Q: What does WC give for YScAsTe (Cm) (remark: doubtful: it includes the strain energy of another functional's geometry)?
A: The Sc₂AsTe–Y₂AsTe mixing energy (R3̄m endmembers as reference) is 11.38 meV atom⁻¹.

Q: What does r2SCAN+D3(BJ)-ATM+SOC give for Y5ScAs3Te3 (Cm) (remark: doubtful: it includes the strain energy of another functional's geometry)?
A: The Sc₂AsTe–Y₂AsTe mixing energy (R3̄m endmembers as reference) is 8.772 meV atom⁻¹.